DFT results

HSE06 run on ZnGa2ZrN4 [R3m] finished: calculated band-gap energy = 2.84 eV
HSE06 run on CaHg2B6O12 [C2] finished: average volume per atom = 12.4 Å³ per atom
HSE06 run on Li4MgSb2 [R-3m] finished: calculated smallest direct gap = 1.39 eV
HSE06 run on RbAcO2 [P63/mmc] finished: calculated band-gap energy = 4.20 eV
HSE06 run on Li4MgN2 [I41/amd] finished: calculated smallest direct gap = 2.45 eV
r²SCAN run on Ba2Mg(BO3)2 [R-3m] finished: bulk modulus = 99 GPa
PBEsol, harmonic run on LaZnIn3 [I4mm] finished: lowest zone-centre optic phonon wavenumber calculated with PBEsol (negative when imaginary) = 22 cm-1, ω_max(Γ) (PBEsol, no NAC) = 223 cm-1, PBEsol frequency of the softest cell-doubling mode (negative values denote imaginary modes) = 30 cm-1, PBEsol minimum phonon frequency ω_min (negative if imaginary, otherwise set to 0) = 0 cm-1, highest phonon frequency calculated with PBEsol = 228 cm-1, average phonon frequency (PBEsol) = 106 cm-1
r2SCAN+rVV10 run on In(NO3)2F [P-1] finished: E_f = -0.87 eV atom⁻¹
r²SCAN run on ordered Hg0.5Zn0.5I2 [Pban] finished: electron effective mass m* = 0.27 m_0
the free ion's multiplets run on LiSmS2 [R-3m] finished: effective paramagnetic moment μ_eff of the isolated f-electron ion at 300 K = 1.6 μB
r²SCAN run on Tl2HgHfSe4 [C2/c] finished: E_f = -0.80 eV atom⁻¹
r²SCAN run on Ca3AlN [Pm-3m] finished: magnetic moment = 0.00 μB/atom
r2SCAN+rVV10 run on Rb2LiVO4 [Pc] finished: mass density = 3.79 g/cm³, cohesive energy = 4.89 eV atom⁻¹
r2SCAN+rVV10 run on ZnHfN2 [P63mc] finished: magnetic moment = 0.00 μB/atom
r2SCAN+rVV10 run on Rb3Sb2Cl9 [P-3m1] finished: ¹²¹Sb Mössbauer quadrupole coupling = 2.17 mm/s
HSE06 run on Cs2PdS2 [Immm] finished: calculated smallest direct gap = 2.66 eV